DFT results

When Hf2WAlGa2 in C2/m is calculated with DFT-PBEsol, the bulk modulus is 156 GPa. When TiNbRh6In4 in I4/mmm is calculated with DFT-r2SCAN, the bulk modulus is 172 GPa. We ran DFT-r2SCAN on NiCoSi in Pnma, no. 62 and found that its bulk modulus is 236 GPa. We ran DFT-r2SCAN on Ni₅CoCr₂ in I4/mmm, no. 139 (remark: doubtful) and found that its bulk modulus is 190 GPa. When TaZrBa₂O₆ in Fm-3m, no. 225 is calculated with DFT-HSE06, the bulk modulus is 179 GPa. When Cu₂AgPSe₄ in I-42m, no. 121 is calculated with SevenNet-l3i5 (machine-learned potential), the bulk modulus is 57 GPa. We ran PET-MAD-S 1.6 (machine-learned potential) on MgHg3STe3 in Amm2 and found that its bulk modulus is 40 GPa. When Y₃GeC in Pm-3m, no. 221 is calculated with DFT-r2SCAN, the bulk modulus is 88 GPa. When PtCo₃Nb₄Ge₄ in Pm, no. 6 is calculated with SevenNet-l3i5 (machine-learned potential), the bulk modulus is 195 GPa. When InCu₂Pt₃ in Cmmm, no. 65 is calculated with DFT-PBEsol, the bulk modulus is 207 GPa. When PdBa₂Te in Imma, no. 74 is calculated with PET-OMAD-S+D3(BJ) (machine-learned potential), the bulk modulus is 37 GPa. We ran MACE-MPA-0 (machine-learned potential) on MnCs₂Br₆ in Fm-3m, no. 225 and found that its bulk modulus is 7 GPa. When Ag2Al2Se3Te in C2 is calculated with DFT-PBEsol, the bulk modulus is 58 GPa. When In₃CuAu₂Y₂Ca in Amm2, no. 38 is calculated with PET-OMat-S (machine-learned potential), the bulk modulus is 69 GPa. We ran DFT-PBEsol on LuYCsBr₇ in Amm2, no. 38 and found that its bulk modulus is 30 GPa. When AlGa₂InS₆ in C2/c, no. 15 is calculated with SevenNet-l3i5+D3(BJ) (machine-learned potential), the bulk modulus is 72 GPa. We ran SevenNet-l3i5 (machine-learned potential) on Ca5RhPd4 in P4/mmm and found that its bulk modulus is 62 GPa. When Zn₇S₃TeSe₃ in Cm, no. 8 is calculated with MACE-MPA-0 (machine-learned potential), the bulk modulus is 56 GPa. We ran HSE03 on Rh4Ni2In2BC in I4/mmm and found that its bulk modulus is 214 GPa. We ran PET-MAD-S 1.6+D3(BJ) (machine-learned potential) on AgScFr₂Cl₆ in Fm-3m, no. 225 and found that its bulk modulus is 31 GPa. When MgMnRhPt in F-43m is calculated with MACE-MPA-0 (machine-learned potential), the bulk modulus is 155 GPa. We ran MACE-MPA-0 (machine-learned potential) on TiNiCo2Al10 in I4/mmm and found that its bulk modulus is 114 GPa. We ran AM05 on BaO in F-43m, no. 216 and found that its bulk modulus is 55 GPa. Measurements on BaO (NaCl type, Fm-3m) find a bulk modulus of 69 GPa (mean cation polyhedral modulus, equals crystal's by symmetry). When Sc₂Lu₂CS₃ in Cmmm, no. 65 is calculated with PET-OMAD-S (machine-learned potential), the bulk modulus is 104 GPa.